Computed values

compound  case  method  remark  Ru Bader charge (ground state) [e]  atoms-in-molecules (AIM) charge on Ru with the core vacancy present and its charge counted [e]
uncovered (0001) face of ruthenium  surface Ru atom (bonded to 9 Ru, and to C of the adsorbate; 0.1 Å above the adsorbate-free surface's top heavy atom) beside the adsorbed product of the step Ni(CO)4 → Ni(CO)3* + CO*, adsorbate coverage of 0.99 per nm²  r2SCAN on r2SCAN+rVV10 geometries  the product may have lower forms  0.07  -0.24